{"formula": "*Al(CH₃)₃Cl + *Ir(CO)₃ → *Ir(CH₃)(CO)₃ + *Al(CH₃)₂Cl on the mixed Al/Ir-terminated IrAl(110) surface", "xc": "rev-vdW-DF2", "remark": "this method puts whole depositions too far uphill", "reaction energy (each species adsorbed separately) [eV]": -0.86}
{"formula": "alpha-Al₂O₃", "sg": "R-3c", "case": "Ba at the Al position (BaAl), charge -1, Ba relaxed off the site, no free-carrier scattering, 1e20 defects/cm³, averaged over directions", "xc": "PBEsol (partly with r2SCAN force constants) + T-matrix and Boltzmann transport", "remark": "the same calculation in r2SCAN missed its lab check on dopants that give free carriers; the defect's scattering is probably a little low", "lattice thermal conductivity at 300 K (free paths limited by boundaries to 20 nm) [W/(m K)]": 9.67, "lattice thermal conductivity at 300 K (free paths limited by boundaries to 100 nm) [W/(m K)]": 14.3, "lattice thermal conductivity at 300 K (free paths limited by boundaries to 1000 nm) [W/(m K)]": 20.1}
{"formula": "gas-phase dissociation AlH2(SiMe3) → AlH(SiMe3) + H", "xc": "B2GP-PLYP-D3(BJ)//ωB97X-D3(BJ)", "remark": "not checked against measurements", "bond dissociation energy at 0 K [eV]": 3.39}
{"formula": "the reaction Ta(CH2)(CH3)2Cl2* → Ta(CH3)2Cl2* + CH2* on Si-terminated TaSi2(10-12)", "xc": "optB88-vdW//rev-vdW-DF2", "remark": "this method puts whole depositions too far uphill; the surface itself rearranges", "reaction energy (each species adsorbed separately) [eV]": -0.24}
{"formula": "fluorinated w-ZnO(10-10) (11.9 F/nm²)", "case": "reaction Zn(NMe3)* + 2 F* → Zn vacancy + ZnF2(NMe3)(g) at a top Zn atom (originally bonded to 4 F and 1 O), 1.34 nm² cell", "xc": "r2SCAN+rVV10", "remark": "not checked against measurements; a state may be metastable; the surface is metastable, as it has a lower form", "desorption energy of the etch product [eV]": 2.88}
{"formula": "one adsorbed Mo atom at a step along the close-packed direction of Mo(110) with an alternating Mo–Bi edge", "xc": "transition-state theory on PBEsol with r2SCAN+rVV10's prefactor", "remark": "the same calculation in r2SCAN+rVV10 missed its lab check on barriers; the adatom is metastable, as it's lower once it enters or rearranges the surface; the added element's arrangement is assumed", "rate per path of hopping along the step's foot (25 °C) [s⁻¹]": 0.062, "rate per path of hopping along the step's foot (100 °C) [s⁻¹]": 31, "rate per path of hopping along the step's foot (250 °C) [s⁻¹]": 38000, "rate per path of hopping along the step's foot (400 °C) [s⁻¹]": 2e+06}
{"formula": "Cd-doped InP (F-43m, 6.25% of In sites substituted, 1.2×10²¹ cm⁻³)", "case": "periodic array of neutral dopants, at the undoped r2SCAN+rVV10 lattice, no spin-orbit coupling", "xc": "LAK on r2SCAN geometries", "remark": "the same calculation in HSE06 missed its lab check", "computed change in the band gap (undoped host with as many holes in jellium) [eV]": 0.018, "rise of the absorption edge (undoped host with as many holes in jellium) [eV]": 0.477, "optical effective mass (undoped host with as many holes in jellium) [m_e]": 0.581, "unscreened plasma energy (undoped host with as many holes in jellium) [eV]": 1.71}
{"formula": "a free-standing (-111) film of 2 cation layers cut from monoclinic (P21/c) HfO2", "case": "with 4 H2O taken up on each face per 44 Å² cell", "xc": "r2SCAN+rVV10", "remark": "not checked against measurements; some molecules are loosely bound and turn easily; sensitive to the arrangement of H", "magnitude of the difference between its faces' vacuum levels [eV]": 0.00, "change in ionisation energy from the bare film (from the bulk band edge, mean of both faces) [eV]": -1.73}
{"formula": "dissociative attachment process e + FeOCl₂ → O + FeCl₂⁻ in the gas phase", "xc": "B2GP-PLYP-D3(BJ)//ωB97X-D3(BJ)", "remark": "not checked against measurements; spin-contaminated", "thermochemical threshold energy at 0 K [eV]": -0.62}
{"formula": "free pair of neutral cobalt and antimony atoms", "case": "lowest electronic state found, spin-unrestricted", "xc": "scalar-relativistic CCSD(T)", "remark": "unlike r2SCAN's", "net number of unpaired spins (1.4 Å apart)": 0.00, "net number of unpaired spins (1.6 Å apart)": 0.00, "net number of unpaired spins (1.8 Å apart)": 0.00, "net number of unpaired spins (2.2 Å apart)": 2}
{"formula": "F_O in a-In₂O₃", "case": "charge -1, as a fluoride ion, with two electrons trapped near it, with F bonded to In at 2.21 Å, In at 2.22 Å", "xc": "r2SCAN meta-GGA", "remark": "a learned potential made the glass; in a larger cell the conduction band may take its electrons", "highest harmonic wavenumber of the defect's atoms, with the host held [cm-1]": 350, "Bader charge of that F [e]": -0.82}
{"formula": "octafluorocyclobutane adsorbed on bare C54-TiSi2(001)", "case": "coverage 0.64 per nm², intact", "xc": "r2SCAN+rVV10", "remark": "the thin slab distorts; the surface is metastable, as it has a lower form; at best metastable, as a reacted form is lower in r2SCAN+rVV10", "net Bader charge on the adsorbate [e]": -0.08, "work function change on adsorption [eV]": -0.22}
{"formula": "a shorted capacitor of polar (Pca21) Hf0.5Zr0.5O2 (111) between Ru(0001) electrodes", "case": "6 cation planes thick, ordered alloy, hcp Ru strained to fit the film, abrupt single-domain model, polarization counted from cubic fluorite, with 1 O removed for each outermost cation at its top interface, polarized away from the top interface", "xc": "r2SCAN+rVV10", "remark": "the same calculation in HSE06 missed its lab check", "electron barrier (interface that the polarization points away from) [eV]": 1.56, "electron barrier (interface that the polarization points toward) [eV]": 1.98, "hole barrier (interface that the polarization points away from) [eV]": 3.03, "hole barrier (interface that the polarization points toward) [eV]": 2.61}
{"formula": "Hf₀.₅Zr₀.₅O₂ doped with 6.25% W (cation-site basis) in the polar orthorhombic Pca2_1 phase, with 3.12% cation vacancies (cation-site basis) as charge compensation", "case": "stress-free, one quasi-random Zr15Hf14W2O64 cell", "xc": "r2SCAN+rVV10", "effective coordination number of W": 5.7, "mean bond length of W [Å]": 1.934, "effective coordination number of Hf": 6.7, "mean bond length of Hf [Å]": 2.129, "effective coordination number of Zr": 6.6, "mean bond length of Zr [Å]": 2.139}
{"formula": "gaseous Se(OH)(OMe)", "case": "name: hydroxo(methoxo)selenium", "xc": "ωB97M-V//ωB97X-D3(BJ)", "remark": "not checked against measurements", "vertical ionization energy [eV]": 8.92, "adiabatic ionization energy [eV]": 8.45, "adiabatic electron affinity [eV]": 0.69}
{"formula": "diamond cubic Si", "case": "Pt substitutional (PtSi), charge -1, spin 1/2, about C1 symmetry, nucleus: Si with 4 Si at 2.35 to 2.36 Å, 5.97 Å from the atom with the most spin, mean of 2 alike", "xc": "HSE06 hybrid DFT", "remark": "not the lowest state that a search found; the ground state is unsure; the isotropic part lacks core polarization", "isotropic ²⁹Si hyperfine coupling a [MHz]": -31.1, "axial ²⁹Si hyperfine coupling b (A∥ = a + 2b) [MHz]": -4.01}